AlH<sub>3</sub>I(a) → AlH<sub>2</sub>I(a) + H(a) on the Cu(111) facet / RPBE//rev-vdW-DF2 (remark: this method puts whole depositions too far uphill; a bond is so stretched that an adsorbate may be little more than its pieces) / reaction energy (each species adsorbed separately): -0.23 eV
hydrogenated amorphous silicon carbonitride (SiCN:H) with 39% H (modelled as Si36N22C28H54), reaction Si-H + HF → Si-F + H2 of one molecule with one Si-H bond, lowest found in a search over such bonds / r2SCAN+rVV10 (remark: this method missed its lab check on reaction energies; the glass is a bond-switching model) / reaction energy (from the free gas and the empty glass, with the by-product removed to the gas, negative if favourable): -1.65 eV
the reaction Mo((CH3)3CNH)(NH3)* → Mo((CH3)3CNH2)(NH2)* on Mo/N-terminated β-Mo2N(001) / r2SCAN+rVV10//rev-vdW-DF2 (remark: this method puts whole depositions too far uphill) / reaction energy (each species adsorbed separately): -0.06 eV
decomposition of surface-bound CH<sub>2</sub>OH to surface-bound CHOH and H on Ru(0001) with 3.9 coadsorbed O atoms per nm², supercell area of 1.02 nm² / r2SCAN+rVV10//rev-vdW-DF2 (remark: not checked against measurements) / reaction energy (each species adsorbed separately): -0.19 eV
amorphous AlN, reaction Al-N + HBr → Al-Br + H-N of one molecule with one Al-N bond, at one 1.87 Å bond picked as typical, with the attacked Al bonded to 4 N, and the leaving N to 3 Al at angles of 110° and 114° to the bond / r2SCAN on r2SCAN+rVV10 geometries (remark: the same calculation in r2SCAN+rVV10 missed its lab check on reaction energies; a learned potential made the glass; other bonds change too; the search is unsure in glasses with a metal; the molecule falls apart with no barrier; the attacked bond doesn't fully break) / reaction energy (from the free gas and the empty glass, negative if favourable): 3.74 eV
bare C54-TiSi2(001), reaction Ru(tmm)(CO)3 → Ru(tmm)(CO)2* + CO* (Ru(tmm)(CO)3 = tricarbonyl(trimethylenemethane)ruthenium) at a full inhibitor layer of trimethoxy(propyl)silane (bound by Si(nPr)(OMe)3 → SiC5H13O2* + CH3O*; 1.3 per nm²), 1.57 nm² cell / optB88-vdW//r2SCAN+rVV10 (remark: not checked against measurements; the inhibitors move aside, over an unknown barrier; the slab has a lower form) / reaction energy (from the separated reactants to the adsorbed products): -1.22 eV
otherwise Cl-covered Si(001)-2×1, reaction Br* + H* → HBr(g) (recombinative desorption) at the two atoms of one dimer (Si-Br and Si-H), 2.36 nm² cell / RPBE//r2SCAN+rVV10 (remark: not checked against measurements) / reaction energy (to the separated products): 2.39 eV / reaction energy (to the adsorbed products, before desorption): 2.25 eV / desorption energy of the gaseous product: 0.14 eV
the reaction Rh(CH2CHCHCH2)* → Rh* + CH2CHCHCH2* on Rh(111) / RPBE//rev-vdW-DF2 (remark: this method puts whole depositions too far uphill) / reaction energy (each species adsorbed separately): 0.28 eV
the reaction SiH2OC(CH3)(CHC(CH3)(O))* → SiHOC(CH3)(CHC(CH3)(O))* + H* on Si-terminated NiSi2(111) / optB88-vdW//rev-vdW-DF2 (remark: not checked against measurements) / reaction energy (each species adsorbed separately): -0.09 eV
reaction MoHCp(CO)* → MoH(Cp)* + CO* on Mo(110) / RPBE//rev-vdW-DF2 (remark: this method puts whole depositions too far uphill) / reaction energy (each species adsorbed separately): 1.02 eV
CHC(ads) → C2(ads) + H(ads) on hexagonal MoSi<sub>2</sub>(10-11) (Si termination) / RPBE//rev-vdW-DF2 (remark: not checked against measurements) / reaction energy (each species adsorbed separately): 1.09 eV
W(110) with 3.5 Br per nm² on its terrace, etch step *WBr + *Br → WBr2(g) (the W is an adatom, and takes Br from the terrace), 1.13 nm² cell / rev-vdW-DF2//r2SCAN+rVV10 (remark: not checked against measurements; its electronic state is in doubt) / reaction energy (to the adsorbed products, before desorption): -0.15 eV